Computed values

Q: What does TPSS give for a 2D sheet of r-boron nitride (1-layer) (remark: doubtful)?
A: The me* is 0.95 m₀.

Task: estimate the PBEsol result for B2 AgGd.
Answer: magnetic moment 3.6 μB per atom

Task: estimate the PBEsol result for β-germanium(IV) nitride (0001) (P63/m) (4.7 Å slab).
Answer: E_vac − E_VBM 6.2 eV

Task: estimate the AM05 result for a (010) film of VNi2 (about 7 Å thick).
Answer: D(E) averaged from about 0.2 eV below to about 0.2 eV above EF 1.303 states/eV per atom

Q: What does r2SCAN give for the (11-20) face of La3ScGe3 (lanthanum scandium germanide) (P-6m2) (9.4 Å slab)?
A: The surface energy per unit area is 1.1 J/m2.

Q: What does PBEsol give for a Pb atom occupying a Mg lattice site (10-fold site) in Mg4AlSb (magnesium aluminum antimonide) (R-3m) (1 out of 16)?
A: The substitution energy E_sub is 0.3 eV.

Q: What does PBE give for a neutral Zn monovacancy (next to 3 S and 1 Se) in Zn3SSeTe (P3m1) (36-atom supercell, elemental reference states)?
A: The defect formation energy is 3.1 eV.

Q: What does LDA give for a 2D sheet of ordered GaTe0.5Se0.5 (R3m) (1-layer)?
A: The cleavage energy Ecl is 0.2 J/m2.

Q: What does PBEsol give for a Ge atom occupying a Si lattice site (next to 4 Si and 4 Zr) in zirconium disilicide (ZrSi2) (Cmcm) (dopant: Ge, 5%)?
A: The D(E) averaged from about 0.4 eV below to about 0.4 eV above EF is 0.256 states/eV per atom.

Task: estimate the PBEsol result for WMoB4 (R3m).
Answer: D(E) averaged from about 0.2 eV below to about 0.2 eV above EF 0.304 states/eV per atom

Task: estimate the LDA result for ScInO3 (scandium indium oxide) (R3c) (remark: without LO-TO splitting).
Answer: top zone-centre optical mode 643 cm-1

Q: What does PBE0@PBE give for Mg2PCl (11-20) (P-6m2) (11.2 Å slab)?
A: The calculated lowest direct bandgap is 3.180 eV.

Q: What does LDA give for a 2D sheet of Bi2Sb4Se3Te6 (C2/m) (2 ML)?
A: The E_vac − E_VBM is 4.9 eV.

Task: estimate the PBEsol result for a (100) film of WIr (about 11 Å thick, with Ru for the outermost Ir).
Answer: electron work function 4.9 eV

Q: What does LDA give for a 2D sheet of Bi3Se4 (bismuth selenide) (R-3m) (2 ML)?
A: The D(E) averaged from about 0.2 eV below to about 0.2 eV above EF is 0.362 states/eV per atom.

Q: What does LDA give for a 2D sheet of In2Bi2As3Br3 (Cm) (1-layer) (remark: doubtful)?
A: The E_vac − E_VBM is 5.3 eV.